Simulation summary

Si$_3$N$_4$(10$\bar{1}$0) (β phase, NH$_2$ coverage: 4.5 nm⁻², NH coverage: 4.5 nm⁻²), recoil ejection of N from the surface, PKA: N with 3 N–Si bonds to the surface, depth from topmost atom: 2.70 Å, E$_{PKA}$ = 17.59 eV, direction: outward normal, cell: 1.32 nm², temperature: 0 K, one trajectory / r2SCAN molecular dynamics / local magnetic moment in the atomic spheres of the N at 47.71 fs: 1.83 μ_B / local magnetic moment in the atomic spheres of the N at 59.71 fs: 1.90 μ_B / local magnetic moment in the atomic spheres of the N at 71.71 fs: 1.92 μ_B